First-principles data

rev-vdW-DF2 gives a bilayer of α-In2Se3-type Al2Te3 (fourfold side up) on α-In2Se3-type Al2Te3 (fourfold side down) in AbBcA BcAaB stacking (stacking listed bottom to top, anions in uppercase) (remark: not checked against measurements) an interlayer shear mode of rigid layers of 13.7 cm-1 and an interlayer breathing mode of rigid layers of 21.1 cm-1.
rev-vdW-DF2 gives a bilayer of GaSe-type GaInTe2 (Te-In-Ga-Te from the bottom) on GaSe-type GaInTe2 (Te-Ga-In-Te from the bottom) in AbbA BaaB stacking (sites lettered from the bottom, anions in capitals) (remark: not checked against measurements) an interlayer shear mode of rigid layers of 11.4 cm-1 and an interlayer breathing mode of rigid layers of 21.6 cm-1.